Simulation summary

bulk ZnF2 (P42/mnm), etch reaction ZnF2(s) + H2O(g) → ZnF(OH)(g) + HF(g) by HSE06-D3(BJ)//r²SCAN+rVV10 (remark: only r2SCAN+rVV10 has a lab check's verdict) => overall reaction energy per atom removed 2.86 eV
(0001) LaF₃, reaction La* + 3 F* + 3 CF3COOH(g) → La vacancy + La(CF3COO)3(g) + 3 HF(g) at a top La atom (originally bonded to 9 F), A = 1.33 nm² per surface cell by r²SCAN+rVV10 (remark: this method missed its lab check on which materials etch) => overall reaction energy per atom removed 5.94 eV
(001) SnF₄, reaction Sn* + 4 F* + 2 H2(g) → Sn vacancy + SnH2F2(g) + 2 HF(g) at a top Sn atom (originally bonded to 6 F), A = 1.65 nm² per surface cell by RPBE//r²SCAN+rVV10 (remark: r2SCAN+rVV10 missed its lab check on which materials etch) => overall reaction energy per atom removed 1.83 eV
beta-ZrF₄ (1̄11), reaction Zr* + 4 F* + 2 H2(g) → Zr vacancy + ZrH2F2(g) + 2 HF(g) at a top Zr atom (originally bonded to 6 F), A = 1.80 nm² per surface cell by ωB97M-V//r²SCAN+rVV10 (remark: r2SCAN+rVV10 missed its lab check on which materials etch) => overall reaction energy per atom removed 7.10 eV
(101̄0) LaCl₃, reaction La* + 3 Cl* + 3 HBr(g) → La vacancy + LaBr3(g) + 3 HCl(g) at a top La atom (originally bonded to 8 Cl), A = 1.96 nm² per surface cell by HSE06-D3(BJ)//r²SCAN+rVV10 (remark: r2SCAN+rVV10 missed its lab check on which materials etch) => overall reaction energy per atom removed 4.88 eV
clean MgO(100), reaction Mg* + 2 HCl(g) + CH3CN(g) → Mg vacancy holding 2 H + MgCl2(CH3CN)(g) at a top Mg atom (originally bonded to 5 O), A = 1.41 nm² per surface cell by RPBE//r²SCAN+rVV10 (remark: not checked against measurements) => overall reaction energy per atom removed -0.08 eV
MgF₂(s) (P42/mnm), etch reaction MgF2(s) + 2 CH3COOH(g) → Mg(CH3COO)2(g) + 2 HF(g) by RPBE//r²SCAN+rVV10 (remark: only r2SCAN+rVV10 has a lab check's verdict) => overall reaction energy per atom removed 2.40 eV
GaF3(01-12) with one added GaF3 unit, reaction Ga* + 3 F* + 3 CH3OH(g) → Ga(OCH3)3(g) + 3 HF(g) at the added Ga atom (originally bonded to 6 F), 2.01 nm² cell by rev-vdW-DF2//r²SCAN+rVV10 (remark: r2SCAN+rVV10 missed its lab check on which materials etch) => overall reaction energy per atom removed 2.89 eV
6-fold site of α-AlF₃(011̄2), reaction Al* + 3 F* + 2 NH3(g) → Al vacancy + AlF(NH2)2(g) + 2 HF(g) at a top Al atom (originally bonded to 6 F), A = 1.92 nm² per surface cell by HSE06-D3(BJ)//r²SCAN+rVV10 (remark: r2SCAN+rVV10 missed its lab check on which materials etch) => overall reaction energy per atom removed 7.06 eV
clean NiO(100), reaction Ni* + 2 HCl(g) + NH3(g) → Ni vacancy holding 2 H + NiCl2(NH3)(g) at a top Ni atom (originally bonded to 5 O), A = 1.38 nm² per surface cell by RPBE//r²SCAN+rVV10 (remark: not checked against measurements) => overall reaction energy per atom removed -0.92 eV
(1̄11) HfF₄, reaction Hf* + 4 F* + C2H6(g) → Hf vacancy + HfF3(C2H5)(g) + HF(g) at a top Hf atom (originally bonded to 6 F), A = 1.78 nm² per surface cell by RPBE//r²SCAN+rVV10 (remark: r2SCAN+rVV10 missed its lab check on which materials etch) => overall reaction energy per atom removed 3.47 eV
fluorinated α-phase Al₂O₃(0001) with 15.3 F per square nanometre, reaction Al* + 3 F* + 2 CF3COOH(g) → Al vacancy + AlF(CF3COO)2(g) + 2 HF(g) at a top Al atom (originally bonded to 3 O and 3 F), A = 1.37 nm² per surface cell by HSE06-D3(BJ)//r²SCAN+rVV10 (remark: r2SCAN+rVV10 missed its lab check on which materials etch) => overall reaction energy per atom removed 4.53 eV